DFT results

formula & space group & system & method & ¹³C Fermi contact term a [MHz] & ¹³C anisotropic hyperfine parameter b (A∥ = a + 2b) [MHz] & integrated spin magnetization in the atom's Voronoi volume [electrons] & atomic s spin population ρs (PAW sphere) [electrons] & PAW-sphere p spin population of the atom [electrons] \\
\hline
4H-SiC & - & P(Si)–v(C) center, 4H polytype, charge +2, spin 1/2, on the quasi-cubic site of C and the quasi-cubic site of Si, about C3v symmetry, nucleus: C with 4 Si at 1.85 to 1.90 Å, 4.87 Å from the atom with the most spin, mean of 3 alike & HSE06 hybrid DFT & 13.3 & 2.91 & 0.028 & 0.002 & 0.014 \\
C & Fd-3m & Cl on C's site, charge -2, spin 1/2, about Cs symmetry, nucleus: C with 4 C at 1.48 to 1.56 Å, 1.48 Å from the atom with the most spin, mean of 2 alike & HSE06 hybrid DFT & -22.7 & 0.80 & -0.002 & -0.004 & -0.016 \\